First-principles data

Calculations on monoclinic ordered CuCNSe₀.₅S₀.₅ (No. 6) (1/1 superlattice) with PBEsol yield an enthalpy of formation of 0.23 eV per atom.